Computed values

[r2SCAN] BiNbO6Pb2 (C2/m): electron effective mass = 0.47 m_e
[PBEsol] Cu2HgS2Te2Zr (C2) (remark: doubtful: the gap is so narrow that the bands may be inverted): electron effective mass = 0.32 m_e
[r2SCAN+rVV10+SOC] H7NPb2S (Cc): electron effective mass = 0.42 m_e
[HSE06+D3(BJ)] P4S9 (P21/c), -1% uniaxial strain along [100] (remark: doubtful: the k-points may have missed a band edge, or a crossing of bands): electron effective mass = 1.20 m_e